First-principles data

WC gives Al4 Cu1 Ru1 in P4/mmm, #123 a density of states within about 0.2 eV of the Fermi energy of 0.345 states/eV per atom.